DFT results

With r2SCAN+D3(BJ), we obtain for C6N6Te3 (P21/m) an atomic volume of 16.3 Å3/atom. With PBEsol, we obtain for RhBi2 (C2/m) a minimum optical phonon frequency ω_min at the Γ point (imaginary modes negative) of 58.83 cm-1. With HSE06, we obtain for NiCo2HfO6 (R3) (+1.6% isotropic strain within the (0001) plane) a highest spin moment of any atom of 1.724 μ_B. Calculations on Cu2Ag7 (P-31m) (3 GPa) with AM05 yield a calculated E_gap of 0.00 eV. With PET-OMat-S (machine-learned potential), we obtain for Ni4Zn5 (I4/mmm) a second-order elastic constant C44 of 73.88 GPa, a Poisson's ratio (Voigt–Reuss–Hill average) of 0.345, a polycrystalline longitudinal sound velocity of 4.776 km/s, a shear sound speed (polycrystalline) of 2.325 km/s and a Debye temperature from elastic wave velocities of 336.2 K. With r2SCAN, we obtain for Hg4P2BrCl (I-4) a crystal density of 6.791 g cm⁻³, a mean distance to the closest neighbouring atom of 2.578 angstrom, a cell length a of 6.084 angstrom, a c of 12.94 angstrom and an average of the 2 shortest interatomic distances from the Hg site of 2.428 angstrom. Calculations on BiCN2F (Cmcm) with PBEsol (remark: without LO-TO splitting) yield a highest phonon wavenumber at q = 0 (without LO–TO splitting) of 2007 cm-1. Calculations on Nb2MoSe8 (C2/m) with r2SCAN yield a crystal density of 4.662 g cm⁻³, a mean distance to the closest neighbouring atom of 2.430 angstrom, a cell length a of 26.31 angstrom, a lattice constant b of 4.918 angstrom, a c of 5.030 angstrom and a conventional-cell β of 90.28 deg.